Computed values

DFT-HSE06 gives the (001) face of potassium uranate (K2UO4) (I4/mmm, tetragonal) (t_film = 19.8 Å) an ionization potential of 4.80 eV.
rSCAN gives a sheet of silicon diselenide (SiSe2) (P-4m2, tetragonal) (2 monolayers) an ionization potential of 5.11 eV.
HSEsol+SOC gives a sheet of Hf3TiS8 (R-3m) (1 layer) an ionization potential of 6.76 eV.
PBEsol+SOC predicts that Cr3O8Zn2(100) (C2/m, monoclinic) (t_film = 9.5 Å) has an ionization potential of 5.28 eV.
PBEsol+D3(BJ) predicts that a (001) film of BiCuO3 (thickness: approx. 13 Å, indexing: ordered cell, substitution: Sb for outermost Bi) has an ionization potential of 5.98 eV.
DFT-r2SCAN predicts that Fr2I4Sn(100) (I4/mmm, tetragonal) (t_film = 9.2 Å) has an ionization potential of 4.80 eV.
BLYP+D3(BJ) predicts that the (010) surface of InGaP2 (Pmc21) (13.9 Å film) has an ionization potential of 4.66 eV.
DFT-HSE06 predicts that AuBaS3Sc(010) (P2_1/m, monoclinic) (t_film = 9.8 Å) has an ionization potential of 5.47 eV.